DFT results

formula, symmetry, theory, result
Zr7O11N2, "P1, #1", HSE06, theoretical lowest direct bandgap 4.59 eV; theoretical Eg (with SOC) 4.54 eV
Cs2Ba2PuO6, "C2/m, #12", r²SCAN+U, spontaneous magnetization 0.091 T
potassium fluoroselenite, "P21/m, #11", r2SCAN, second-order elastic constant C11 50.6 GPa; second-order elastic constant C12 17.2 GPa; second-order elastic constant C13 10.3 GPa; second-order elastic constant C22 39.2 GPa; second-order elastic constant C23 8.7 GPa; second-order elastic constant C33 33.3 GPa
C12H20Cl2ORuS, P-1, r²SCAN+rVV10, valence-band separation Ev1 − Ev2 0.03 eV